With r2SCAN+rVV10, we obtain for CrCuFr$_2$Se$_4$ (No. 70) a plasma frequency ω$_p$ of 1.12 eV, an rms electron group velocity at E$_F$ of 1.62 ×10⁵ m/s, a ρ·λ of 74.9 ×10⁻¹⁶ Ω m², a minimum plasma frequency of 0.51 eV, a highest plasma frequency ω$_p$ in any direction of 1.67 eV and a product of bulk resistivity and mean free path (ρ$_{0λ}$) along the optimal axis of 40.6 ×10⁻¹⁶ Ω m².
Calculations on AlAuCa$_2$ (No. 38) with r²SCAN yield a plasma frequency ω$_p$ of 4.75 eV, an rms electron group velocity at E$_F$ of 5.67 ×10⁵ m/s, a ρ·λ of 13.2 ×10⁻¹⁶ Ω m², a minimum plasma frequency of 3.28 eV, a highest plasma frequency ω$_p$ in any direction of 5.78 eV and a product of bulk resistivity and mean free path (ρ$_{0λ}$) along the optimal axis of 9.61 ×10⁻¹⁶ Ω m².